Computed values

crystal	symmetry	functional	remark	result
BaIn2BiSb	R-3m	r2SCAN+rVV10	-	volume per atom 36.3 Å³/atom
YZrAsS5	P-1, No. 2	r2SCAN+rVV10	-	calculated smallest direct gap 1.61 eV
Sr3Al5P	Amm2	r2SCAN	-	volume per atom 26.4 Å³/atom
CuVF3	P4mm, No. 99	r2SCAN+U	-	net spin moment 0.00 μB/atom
Ni3NbO6	P-3m1	r2SCAN+U	the magnetic order is undecided	largest atom-resolved magnetic moment 0.37 Bohr magnetons; magnetisation μ_0M 0.00 T; absolute DOS spin polarization at E_F 0.00 %; energetic preference for ferromagnetism over the lowest-lying alternative ordering -1 meV per magnetic atom
Ti3HgC2	P63/mmc, No. 194	r2SCAN	-	shear modulus G 99.6 GPa; Young's modulus 248 GPa
CaBi(PO4)Cl2	P-1, No. 2	r2SCAN+rVV10	-	bulk modulus 55 GPa
Ti3S4F	P-3c1, No. 165	r2SCAN+rVV10	the magnetic order is undecided	net spin moment 0.00 μB/atom
MgHfZn2	R3m, No. 160	r2SCAN	-	volume per atom 17.8 Å³/atom
Cs5KAsI3	P21/c, No. 14	r2SCAN	-	calculated smallest direct gap 0.33 eV
MnFe2B4	Immm, No. 71	r2SCAN	-	calculated density 6.28 g/cm3; formation energy with respect to competing phases 31 meV atom⁻¹; cohesion energy 5.61 eV/atom; total density of states (TDOS) at E_F 0.26 per eV per atom
AuInTe2	I-42d, No. 122	r2SCAN+rVV10	-	calculated density 7.18 g/cm3; formation energy with respect to competing phases 41 meV atom⁻¹; cohesion energy 3.11 eV/atom; total density of states (TDOS) at E_F 0.00 per eV per atom